Simulation summary

GaP, Si–H complex (Si$_\text{Ga}$–H$_\text{i}$), charge state 0, C_3v symmetry | HSE06 at r2SCAN's lattice | defect bond length d_Si-H from a single-k-point calculation in the 64-site supercell 1.540 Å